Computed values

* La6In2GaGe (lanthanum indium gallium germanide) (F222): LAK density of states within about 0.4 eV of the Fermi level 0.720 states/eV per atom
* Ga3AlZn4Ag4Te12 (P1): r2SCAN (remark: doubtful) hole mass (harmonic mean over directions) 0.627 m_e
* MoNbSe4 (molybdenum niobium selenide) (Pmma): HSE06+D3(BJ) energy of formation -0.85 eV/atom
* ZrTiN (zirconium titanium nitride) (C2/m), (0 1 0) surface, film 9.5 angstroms in thickness: r2SCAN density of states within about 0.2 eV of the Fermi level 0.818 states/eV per atom
* NpB12 (Fm-3m), (001) surface, 11.1 Å film: LDA net moment 0.23 μB/atom
* alpha-AgGaO2 (R-3m), Br substituting for O, 1 in 14: r2SCAN lattice constant a 3.023 Å, lattice constant c 19.53 Å, mean distance from the doped site to its 4 nearest neighbours 2.504 Å, change in volume per atom 7.043 %
* Ba4Ga8PSe15 (P2): r2SCAN largest spin moment on one atom 0.449 μB
* V3C (vanadium carbide) (Pmmn), (1 0 0) surface, film 10.4 angstroms in thickness: HISS (remark: doubtful: it includes the strain energy of another functional's geometry) surface energy 3.15 J/m2
* BaAl2S4 (barium aluminum sulfide) (I422): LDA (remark: doubtful: it includes the strain energy of another functional's geometry) energy of formation -1.58 eV/atom
* TiIrP (titanium iridium phosphide) (P-62m), (10-10) surface, film 10.7 angstroms in thickness: PBEsol surface energy 2.49 J/m2
* Zn2HgMgTeSe3 (P1): PBEsol volume 26.2 Å³/atom
* ZrNbSi4 (zirconium niobium silicide) (F222): revTPSS calculated band gap 0.00 eV
* RhIn5 (Pmma), Zn substituting for In (site 1 of 4), 1 in 20: r²SCAN+SOC density of states within about 0.4 eV of the Fermi level 0.349 states/eV per atom
* intermetallic TiCo2Sn (P4/mmm), (1 1 0) surface, film 8.7 angstroms in thickness: LDA calculated band gap 0.00 eV
* Bi2Te2Se (Cm): SevenNet-0+D3(BJ) (machine-learned potential) shear modulus (Hill average) 10.99 GPa, Young's modulus (Hill average) 29.94 GPa, energy of mixing from Bi2Te3 and Bi2Se3 in the R3m structure 3.368 meV/atom, Poisson's ratio (Hill average) 0.362
* Cu5Ge (copper germanide) (R32), neutral Ge vacancy (V(Ge)), calculated in a cell of 24 atoms: r2SCAN density of states within about 0.4 eV of the Fermi level 0.290 states/eV per atom
* PdRhLaSbAs, (100)-cut slab, approximately 9 Å thick, indexed in the unit cell of the ordered structure: WC density of states within about 0.2 eV of the Fermi level 0.603 states/eV per atom
* BaSrAgSbO6 (I-4): HSE06 (remark: doubtful: the cell and its end members may not have kept one structure) energy of mixing from Ba2AgSbO6 and Sr2AgSbO6 in the I4/m structure 4.939 meV/atom
* Hf3CN2 (P4/mmm), Zr on the Hf site (Zr(Hf)) (next to 2 C and 4 N), 1 out of 24: PBEsol density of states within about 0.4 eV of the Fermi level 0.250 states/eV per atom
* NaAcPb2S4 (sodium actinium lead sulfide) (I-4m2): SevenNet-l3i5 (machine-learned potential) elastic constant C44 18.26 GPa, Poisson's ratio (Hill average) 0.272, longitudinal speed of sound in a polycrystal 3.691 km/s, transverse speed of sound in a polycrystal 2.065 km/s, elastic Debye temperature 228.2 K
* intermetallic BaMgPt2In (I-4m2): SOGGA density of states within about 0.4 eV of the Fermi level 0.477 states/eV per atom
* hcp Fe (P6_3/mmc), substitutional Si (Si(Fe)), 1 out of 36: PBEsol (remark: doubtful) density of states within about 0.4 eV of the Fermi level 1.217 states/eV per atom, spin polarisation near the Fermi level 0.57 %, largest spin moment on one atom 0.909 μB
* SrPtAgGa2 (Cmme), Au substituting for Ag, 1 in 6: HSE06 density of states within about 0.4 eV of the Fermi level 0.451 states/eV per atom
* TiRh2Sn (I4/mmm), (100) surface, 8.2 Å film: r2SCAN work function 4.31 eV
* intermetallic ScCu9Al2 (C2/m), neutral Cu-on-Al antisite defect (Cu(Al)), 36-atom host supercell, chemical potentials taken from the elemental phases: mBEEF (remark: doubtful: it includes the strain energy of another functional's geometry) defect formation energy 0.94 eV
* PbSnSTe (Cm), (010) surface, 6.4 Å film: r²SCAN+rVV10 calculated band gap 0.65 eV
* Ba2Hg (I4/mmm), Ga substituting for Hg, 1 in 9: PET-MAD-S 1.6 (machine-learned potential) substitution energy 0.24 eV
* Hg2STe (I-42d), (110) surface, 6.6 Å film: PBEsol+D3(BJ) electron affinity 4.34 eV
* Cd2SSe (P3m1): PBEsol volume 26.5 Å³/atom
* intermetallic TiNi2ZnAl4 (I4/mmm), vanadium on the Ti site, 1 out of 4: HSE06 (remark: doubtful: it includes the strain energy of another functional's geometry) substitution energy 0.39 eV
* intermetallic CaAg2Ga (Pnma), (1 0 0) surface, film 7.7 angstroms in thickness: MS-B86bl work function 2.69 eV
* orthorhombic MnBiO3, (1 0 0) surface, film 11.2 angstroms in thickness: LDA (remark: doubtful: it includes the strain energy of another functional's geometry) surface energy 1.22 J/m2